Calculated properties

ScYS3 (R3c)
functional: TASK
mean electron effective mass: 1.19 m_e

Zn2Be2Te3S (#6)
functional: PBEsol
mean electron effective mass: 0.31 m_e

BeNaP (#187)
functional: AM05
mean electron effective mass: 0.39 m_e

KLiMgS2 (I-4m2)
functional: LDA
mean electron effective mass: 0.29 m_e

Pd2MnO6 (#162)
functional: PBEsol
mean electron effective mass: 0.75 m_e

Bi2O2BrI (P4mm)
functional: MS1
mean electron effective mass: 0.38 m_e

CaKSb (#194)
functional: PBEsol
mean electron effective mass: 0.41 m_e

SnMg4S4Te (#160)
functional: TASK
mean electron effective mass: 1.23 m_e

Ba3NAs (P63/mmc)
functional: PBEsol
mean electron effective mass: 0.30 m_e

AgLi3Ge2O6 (#4)
functional: r2SCAN
mean electron effective mass: 0.45 m_e

Au2Cs3I (#71)
functional: r2SCAN+SOC
mean electron effective mass: 0.52 m_e

InZnAsS (#160)
functional: TASK
mean electron effective mass: 0.14 m_e

GeBiTe3 (R-3)
functional: r2SCAN+D3(BJ)
mean electron effective mass: 0.12 m_e

Sc2OSeF2 (#166)
functional: r2SCAN
mean electron effective mass: 1.28 m_e

NaLa5S8 (#82)
functional: PBEsol
mean electron effective mass: 0.66 m_e

SnInTlMgS4 (#23)
functional: AK13
mean electron effective mass: 0.42 m_e

CaH2CdO2Cl2 (#156)
functional: r2SCAN+D4
mean electron effective mass: 0.47 m_e

Zn2Be2Se3Te (#160)
functional: r2SCAN
mean electron effective mass: 0.18 m_e

Hg4PbSe2Te3 (#119)
functional: r2SCAN
remark: doubtful: the gap is so narrow that the bands may be inverted
mean electron effective mass: 0.08 m_e

W4InAlCu2O16 (#5)
functional: HSEsol
mean electron effective mass: 1.61 m_e

Pb2Zn2S3Te (Pm)
functional: LDA
mean electron effective mass: 0.40 m_e

KAgF2 (P63/mmc)
functional: HSE06
mean electron effective mass: 0.59 m_e

Ca3BrCl5 (#38)
functional: r2SCAN
mean electron effective mass: 0.99 m_e

Sc2Cl2IBr3 (#1)
functional: r2SCAN+D3(BJ)
remark: doubtful
mean electron effective mass: 1.68 m_e